Ge$_{2}$SiC [R3m], P = 8 GPa by DFT (LDA) → average volume per atom 14.1 Å³ per atom